Computed values

1. BaPr2In2O7 (space group No. 136): r2SCAN mean onsite force constant of the barium atoms 86 N/m, mean onsite force constant of the praseodymium atoms 206 N/m, mean onsite force constant of the indium atoms 298 N/m, mean onsite force constant of the oxygen atoms 146 N/m
2. Ge2TeSe (space group R3m): r²SCAN+rVV10 mean onsite force constant of the germanium atoms 83 N/m, mean onsite force constant of the tellurium atoms 107 N/m, mean onsite force constant of the selenium atoms 72 N/m